DFT results

Calculations on V(Au)⁰ in rhombohedral K3AuSe2 in R-3c (cell size N_atoms = 24) with r2SCAN yield a total magnetic moment per cell of 1 μ_B.